Computed values

| Formula | Space group | Case | Method | Remark | Defect formation energy [eV] |
|---|---|---|---|---|---|
| Ga6As5Sb | Pm, no. 6 | neutral interstitial Cu, 48-atom cell, from the pure elements | MACE-MPA-0 (machine-learned potential) | - | 1.22 |
| iron nickel tin oxide (FeNiSnO4) | Imma, no. 74 | neutral vacant Fe site, 28-atom cell, from the pure elements | optPBE-vdW | doubtful: it includes the strain energy of another functional's geometry | 0.51 |
| cobalt aluminum silicide (CoAl6Si2) | P31m, no. 157 | neutral vacant Al site (12-fold site), 27-atom cell, from the pure elements | optB86b-vdW | doubtful: it includes the strain energy of another functional's geometry | 1.50 |
| Hf2CSn | R3m, no. 160 | neutral vacant Hf site (site 2 of 2), 28-atom cell, from the pure elements | DFT (PBEsol) | - | 4.29 |
| intermetallic Ag9In2Bi | P4/mmm, no. 123 | neutral interstitial C, 24-atom cell, from the pure elements | r2SCAN meta-GGA | - | 3.78 |
| manganese tin telluride (MnSn4Te5) | I4, no. 79 | neutral vacant Te site (next to 1 Mn and 5 Sn), 30-atom cell, from the pure elements | r2SCAN meta-GGA | not the ground state; doubtful: it includes the strain energy of another functional's geometry | 1.61 |
| yttrium scandium aluminum nitride (YSc3Al2N6) | C2/m, no. 12 | neutral vacant N site (next to 1 Al, 3 Sc and 2 Y), 36-atom cell, from the pure elements | MACE-MPA-0 (machine-learned potential) | - | 3.03 |
| intermetallic Pt3Ni | P-6m2, no. 187 | neutral vacant Ni site, 36-atom cell, Pt-rich | r2SCAN meta-GGA | doubtful: the run may have ended in a false, metastable or unconverged electronic or spin state | 0.79 |
| niobium vanadium iodide (NbVI6) | P-31m, no. 162 | neutral vanadium antisite on the I site, 24-atom cell, from the pure elements | rVV10 | doubtful | 3.69 |
| palladium tantalum telluride (PdTa2Te6) | C2/m, no. 12 | neutral vacant Te site (site 1 of 3), 27-atom cell, from the pure elements | r2SCAN+SOC | doubtful: it includes the strain energy of another functional's geometry | 2.44 |
| Nb2MoCu | P4/mmm | neutral Mo-on-Nb antisite, 32-atom cell, from the pure elements | DFT (PBEsol) | - | 0.39 |
| sodium strontium tantalum oxide (NaSr2Ta3O9) | P-3m1, no. 164 | neutral vacant O site (5-fold site), 30-atom cell, from the pure elements | HSE06 hybrid DFT | doubtful: it includes the strain energy of another functional's geometry | 6.68 |
| AsNbO4 | Pc | neutral O vacancy (site 2 of 4), 24-atom cell, from the pure elements | rSCAN | doubtful: it includes the strain energy of another functional's geometry | 4.60 |
| barium scandium hafnium oxide (BaSc2HfO6) | Pmc21, no. 26 | neutral Sc antisite on the Ba site, 40-atom cell, from the pure elements | rMS-RPBEl | doubtful: it includes the strain energy of another functional's geometry | 0.21 |
| tantalum ruthenium boride (TaRuB) | Pmma, no. 51 | neutral vacant Ta site (11-fold site), 36-atom cell, from the pure elements | SOGGA11 | doubtful: it includes the strain energy of another functional's geometry | 2.87 |
| magnesium hafnium titanium oxide (MgHfTi2O7) | C2, no. 5 | neutral Hf antisite on the Ti site, 33-atom cell, from the pure elements | r2SCAN+rVV10 | doubtful: it includes the strain energy of another functional's geometry | -0.51 |